r²SCAN predicts that La3CdAlS7 in P63 (at 300 K) has a phononic part of the thermal conductivity for heat flow along the crystallographic a axis of 1.5 W/mK, a κ$_{ph}$ ∥ b of 1.5 W/mK and a LTC along the c-axis of 2.0 W/mK.
r²SCAN gives orthorhombic HfY$_{2}$O$_{5}$ in Pnma (at a temperature of 600 K) a phonon thermal conductivity (κ$_{ph}$) of 3.2 W/mK, a lattice thermal conductivity κ$_{l}$ in the absence of isotopic disorder of 3.2 W/mK, a κ$_{lat}$ (grain size 100 nm) of 2.5 W/mK, a lattice component of thermal diffusivity of 1.2 mm²/s, an isochoric heat capacity per unit volume of 2.73 MJ/(m³ K) and a heat-capacity-weighted anharmonic phonon linewidth as a percentage of frequency of 5.3.
r2SCAN+rVV10 predicts that Ba2NiZrS5 in Cmc21 (at 300 K) has a phonon thermal conductivity (κ$_{ph}$) of 1.9 W/mK, a lattice thermal conductivity κ$_{l}$ in the absence of isotopic disorder of 2.0 W/mK, a κ$_{lat}$ (grain size 100 nm) of 1.5 W/mK, a lattice component of thermal diffusivity of 1.2 mm²/s, an isochoric heat capacity per unit volume of 1.57 MJ/(m³ K) and a heat-capacity-weighted anharmonic phonon linewidth as a percentage of frequency of 2.8.
r2SCAN+rVV10 predicts that CsScGeS3 in P2_1/m, no. 11 (at 600 K) has a phonon thermal conductivity (κ$_{ph}$) of 0.96 W/mK, a lattice thermal conductivity κ$_{l}$ in the absence of isotopic disorder of 0.96 W/mK, a κ$_{lat}$ (grain size 100 nm) of 0.84 W/mK, a lattice component of thermal diffusivity of 0.63 mm²/s, an isochoric heat capacity per unit volume of 1.52 MJ/(m³ K) and a heat-capacity-weighted anharmonic phonon linewidth as a percentage of frequency of 6.6.
r2SCAN+rVV10 gives cubic In$_{4}$AsP$_{3}$ in P$\bar{4}$3m (at a temperature of 600 K) a phonon thermal conductivity (κ$_{ph}$) of 15 W/mK, a lattice thermal conductivity κ$_{l}$ in the absence of isotopic disorder of 15 W/mK, a κ$_{lat}$ (grain size 100 nm) of 5.5 W/mK, a lattice component of thermal diffusivity of 9.9 mm²/s, an isochoric heat capacity per unit volume of 1.55 MJ/(m³ K) and a heat-capacity-weighted anharmonic phonon linewidth as a percentage of frequency of 1.6.
r²SCAN predicts that B19 TiAu in Pmma (at 300 K) (remark: metallic, and in good metals electrons carry most of the heat; the lattice part leaves out scattering by electrons, so may be too high) has a phononic part of the thermal conductivity for heat flow along the crystallographic a axis of 6.0 W/mK, a κ$_{ph}$ ∥ b of 6.3 W/mK and a LTC along the c-axis of 4.3 W/mK.
r2SCAN+rVV10 gives tetragonal CaRbAs in P4/nmm (at a temperature of 300 K) a phononic part of the thermal conductivity for heat flow along the crystallographic a axis of 2.2 W/mK, a κ$_{ph}$ ∥ b of 2.2 W/mK and a LTC along the c-axis of 1.1 W/mK.
r2SCAN+rVV10 predicts that orthorhombic In$_{2}$SrSe$_{4}$ in Cccm (at a temperature of 300 K) has a phononic part of the thermal conductivity for heat flow along the crystallographic a axis of 2.6 W/mK, a κ$_{ph}$ ∥ b of 1.4 W/mK and a LTC along the c-axis of 1.4 W/mK.
r²SCAN predicts that monoclinic BiYO$_{3}$ in C2/c (at a temperature of 300 K) has a phonon thermal conductivity (κ$_{ph}$) of 2.4 W/mK, a lattice thermal conductivity κ$_{l}$ in the absence of isotopic disorder of 2.4 W/mK, a κ$_{lat}$ (grain size 100 nm) of 1.9 W/mK, a lattice component of thermal diffusivity of 1.1 mm²/s, an isochoric heat capacity per unit volume of 2.10 MJ/(m³ K) and a heat-capacity-weighted anharmonic phonon linewidth as a percentage of frequency of 2.5.
r2SCAN+U gives monoclinic MnCoSeO$_{6}$ in C2/c (at a temperature of 300 K) a phononic part of the thermal conductivity for heat flow along the crystallographic a axis of 22 W/mK, a κ$_{ph}$ ∥ b of 24 W/mK and a LTC along the c-axis of 11 W/mK.
r²SCAN gives orthorhombic BeCdS$_{2}$ in Pna2$_{1}$ (at a temperature of 600 K) a phonon thermal conductivity (κ$_{ph}$) of 3.3 W/mK, a lattice thermal conductivity κ$_{l}$ in the absence of isotopic disorder of 3.3 W/mK, a κ$_{lat}$ (grain size 100 nm) of 1.9 W/mK, a lattice component of thermal diffusivity of 1.6 mm²/s, an isochoric heat capacity per unit volume of 2.07 MJ/(m³ K) and a heat-capacity-weighted anharmonic phonon linewidth as a percentage of frequency of 2.8.
r2SCAN+U gives NaFe2(HPO4)(PO4) in P-1 (at 300 K) a phononic part of the thermal conductivity for heat flow along the crystallographic a axis of 1.4 W/mK, a κ$_{ph}$ ∥ b of 1.2 W/mK and a LTC along the c-axis of 1.0 W/mK.